Calculated properties

| crystal | space group | functional | calculated energy band gap [eV] |
|---|---|---|---|
| monoclinic VReOF5·4H2O | P2_1, #4 | r2SCAN+U+rVV10 | 1.2 |
| tetragonal CaLa2S2F4 | I4/mmm, #139 | hybrid DFT (HSE06) | 2.7 |